Simulation summary

We ran r2SCAN+rVV10 on the band of the Si-O stretch of O bonded to Hf and Si (mixed with the symmetric Hf-O stretch of O bonded to Hf and Si; the higher in wavenumber of 2 such; one mode per cell) at the reacting site after the step O-H* + O-HfI3* → (O)2HfI2* + HI (earlier: HfI4 binds at O-H and loses I as HI) on amorphous SiO2 with 4.1 OH per nm² (1.5 nm² cell) (remark: one small patch, and a learned potential made the glass; the product may have lower forms) and found that its mean length of the bonds involved in the stretch is 1.619 Å, its bond-parallel Cartesian force constant k_∥ between the two bonded atoms is 23.7 eV/Å² and its participation of the named motion in the band is 51 %.